DFT results

| Crystal | Case | Theory | Remark | Result |
|---|---|---|---|---|
| molybdenum in place of an tungsten atom in amorphous W4N | mean over sites | PBEsol on r2SCAN geometries | not checked against measurements; a learned potential made the glass; sites were chosen for an easy hop of the host's atom | Em (hop into adjacent W vacancy) 0.56 eV |
| platinum in place of an tungsten atom in amorphous W2N | mean over sites | PBEsol on r2SCAN geometries | not checked against measurements; a learned potential made the glass; some hops end in hardly any well; sites were chosen for an easy hop of the host's atom | Em (hop into adjacent W vacancy) 1.09 eV |
| aluminum in place of an tungsten atom in amorphous WSi2 | mean over sites | PBEsol on r2SCAN geometries | not checked against measurements; a learned potential made the glass; sites were chosen for an easy hop of the host's atom | Em (hop into adjacent W vacancy) 0.67 eV |
| rhodium in place of an tungsten atom in amorphous Ru46W28N26 | mean over sites | RPBE on r2SCAN geometries | not checked against measurements; a learned potential made the glass; only 2 sites gave a value; sites were chosen for an easy hop of the host's atom | Em (hop into adjacent W vacancy) 0.89 eV |
| Ta on W's site in amorphous W2N | mean over sites | r2SCAN meta-GGA | not checked against measurements; a learned potential made the glass; some hops don't start from their lowest state; sites were chosen for an easy hop of the host's atom | Em (hop into adjacent W vacancy) 1.23 eV |
| yttrium in place of an tungsten atom in amorphous W2N | mean over sites | RPBE on r2SCAN geometries | not checked against measurements; a learned potential made the glass; only 2 sites gave a value; sites were chosen for an easy hop of the host's atom | Em (hop into adjacent W vacancy) 0.60 eV; vacancy-assisted diffusion activation energy measured from the W self-diffusion value (difference of migration barriers, less the binding to the vacancy) -2.46 eV |
| sodium in place of an tungsten atom in amorphous WN | mean over sites | PBEsol on r2SCAN geometries | not checked against measurements; a learned potential made the glass; only 1 site gave a value; sites were chosen for an easy hop of the host's atom | Em (hop into adjacent W vacancy) 0.07 eV; vacancy-assisted diffusion activation energy measured from the W self-diffusion value (difference of migration barriers, less the binding to the vacancy) -1.36 eV |
| potassium in place of an tungsten atom in amorphous WN | mean over sites | r2SCAN meta-GGA | not checked against measurements; a learned potential made the glass; only 1 site gave a value; sites were chosen for an easy hop of the host's atom | Em (hop into adjacent W vacancy) 0.31 eV; vacancy-assisted diffusion activation energy measured from the W self-diffusion value (difference of migration barriers, less the binding to the vacancy) -0.78 eV |